Calculated properties

monoclinic Ba₂CuIrO₂S₄ [C2/m] was studied in MACE-MPA-0 (machine-learned potential), where its highest zone-centre vibration of the computed cell equals 491.2 cm⁻¹.

orthorhombic BaS₄Sr₃Te₄Zr₂ [Amm2] was studied in PET-OMat-S+D3(BJ) (machine-learned potential), where its highest zone-centre vibration of the computed cell equals 446.1 cm⁻¹.

AgBC4P3N [R3m] was studied in PBEsol, where its highest zone-centre vibration of the computed cell equals 2285 cm⁻¹.

Within PET-OMat-S+D3(BJ) (machine-learned potential), HgZn4Se2S2Te [Pm] is found to have a highest zone-centre vibration of the computed cell of 309.9 cm⁻¹ and an energy of mixing from HgZn4Se4Te and HgZn4S4Te in the R3m structure of 5.705 meV/atom.

Within r2SCAN+D3(BJ)-ATM, LaLuGa2O6 [R32] is found to have a highest zone-centre vibration of the computed cell of 730.8 cm⁻¹.

Within MACE-MPA-0+D3(BJ) (machine-learned potential), rhombohedral As₃Cl₃S₂Se [R3] is found to have a highest zone-centre vibration of the computed cell of 309.4 cm⁻¹ and an energy of mixing from AsSeCl and AsSCl in the P3m1 structure of -1.993 meV/atom.

Within PET-MAD-S 1.6 (machine-learned potential), monoclinic CdSe₅Sn₅Te [Cm] is found to have a highest zone-centre vibration of the computed cell of 160.7 cm⁻¹.

Within SevenNet-l3i5 (machine-learned potential), triclinic Hf₁₂STe₃ [P1] is found to have a highest zone-centre vibration of the computed cell of 244.1 cm⁻¹.

orthorhombic Pb₄SSe₂SnTe₂ [Amm2] was studied in MACE-MPA-0 (machine-learned potential), where its highest zone-centre vibration of the computed cell equals 221.1 cm⁻¹.

trigonal Ag₃S₆ScY₂ [P31m] was studied in SevenNet-0+D3(BJ) (machine-learned potential), where its highest zone-centre vibration of the computed cell equals 320.7 cm⁻¹ and its energy of mixing from YAgS2 and ScAgS2 in the P3m1 structure equals 6.098 meV/atom.

Within PET-OMat-S (machine-learned potential), monoclinic Ga₂S₅Se₃Zr₄ [Cm] is found to have a highest zone-centre vibration of the computed cell of 313.4 cm⁻¹ and an energy of mixing from Zr2GaSe4 and Zr2GaS4 in the P2/m structure of 1.403 meV/atom.

HfTiVSi2Ge [Pmmn] was studied in PET-OMat-S (machine-learned potential), where its highest zone-centre vibration of the computed cell equals 375.7 cm⁻¹.

Within PET-MAD-S 1.6 (machine-learned potential), Cd2ZnNAs [P21/m] is found to have a highest zone-centre vibration of the computed cell of 584.4 cm⁻¹.

Within rev-vdW-DF2, a sheet of HfS₆Zr is found to have a highest zone-centre vibration of the computed cell of 508.4 cm⁻¹.

Within SevenNet-0+D3(BJ) (machine-learned potential), monoclinic F₁₄In₆SeTe [Cm] is found to have a highest zone-centre vibration of the computed cell of 439.9 cm⁻¹.

Within r2SCAN+D3(BJ)-ATM, tetragonal Br₂Cl₄Rb₂Sn [I4/mmm] is found to have a highest zone-centre vibration of the computed cell of 300.9 cm⁻¹ and an energy of mixing from Rb2SnBr6 and Rb2SnCl6 in the Fm-3m structure of 4.509 meV/atom.

Within r2SCAN, tetragonal AlInPo₂ [I4/mcm] is found to have a highest zone-centre vibration of the computed cell of 304.6 cm⁻¹.

trigonal CaMgO₈STe [P3m1] was studied in MACE-MPA-0+D3(BJ) (machine-learned potential), where its highest zone-centre vibration of the computed cell equals 1109 cm⁻¹.

Within r2SCAN, Sr5MgSn2O [Cm] is found to have a highest zone-centre vibration of the computed cell of 416.7 cm⁻¹ and an energy of mixing from Sr6Sn2O and Mg6Sn2O in the P-3m1 structure of -16.28 meV/atom.

Within SevenNet-0 (machine-learned potential), AgSbH5F [I4mm] is found to have a highest zone-centre vibration of the computed cell of 1897 cm⁻¹.

BaSr2CaZr2Ti2O12 [R3m] was studied in rigid-ion Morse (force field), where its highest zone-centre vibration of the computed cell equals 998.9 cm⁻¹.

Within PET-MAD-S 1.6+D3(BJ) (machine-learned potential), monoclinic BiS₆Sb₂Sc [Cm] is found to have a highest zone-centre vibration of the computed cell of 339.6 cm⁻¹ and an energy of mixing from BiSbS3 and ScSbS3 in the C2/m structure of 10.93 meV/atom.

orthorhombic Cl₃CrF₃La [Fmm2] was studied in PBEsol, where its highest zone-centre vibration of the computed cell equals 537.2 cm⁻¹ and its largest spin moment on one atom equals 2.459 μB.

orthorhombic GeHf₄Si₃V₄ [Amm2] was studied in MACE-MPA-0 (machine-learned potential), where its highest zone-centre vibration of the computed cell equals 354.2 cm⁻¹ and its energy of mixing from HfVGe and HfVSi in the I4/mmm structure equals -1.302 meV/atom.

monoclinic BiHgI₃Zn₂ [Pm] was studied in SevenNet-0 (machine-learned potential), where its highest zone-centre vibration of the computed cell equals 182.1 cm⁻¹.

Within PET-OMAD-S (machine-learned potential), hexagonal BaCaGe₄Rh₆ [P6/mmm] is found to have a highest zone-centre vibration of the computed cell of 388.9 cm⁻¹.

Cs2AgBiI4Br2 [I4/mmm] was studied in PET-MAD-S 1.6 (machine-learned potential), where its highest zone-centre vibration of the computed cell equals 147.0 cm⁻¹.

Within SevenNet-l3i5 (machine-learned potential), orthorhombic Ba₂La₆S₃Te₅ [Imm2] is found to have a highest zone-centre vibration of the computed cell of 225.6 cm⁻¹ and an energy of mixing from BaLa3Te4 and BaLa3S4 in the Cmmm structure of 77.92 meV/atom.

cubic AlMg₃Pd₄ [Im3̄m] was studied in EAM (force field), where its highest zone-centre vibration of the computed cell equals 337.7 cm⁻¹ and its energy of mixing from PdAl and PdMg in the Pm-3m structure equals 1.107 meV/atom.

Within EAM (force field), rhombohedral Al₉Ni₄Pt₂ [R3] is found to have a highest zone-centre vibration of the computed cell of 353.6 cm⁻¹ and an energy of mixing from Al3Ni2 and Al3Pt2 in the P-3m1 structure of -2.202 meV/atom.

triclinic C₂Cr₂MnReSc₄Si₄ [P1] was studied in SevenNet-l3i5 (machine-learned potential), where its highest zone-centre vibration of the computed cell equals 900.5 cm⁻¹ and its energy of mixing from Sc2CrMnCSi2 and Sc2CrReCSi2 in the Cm structure equals 3.648 meV/atom.

orthorhombic Pb₅SSe₂Te₂ [Imm2] was studied in SevenNet-l3i5 (machine-learned potential), where its highest zone-centre vibration of the computed cell equals 167.1 cm⁻¹.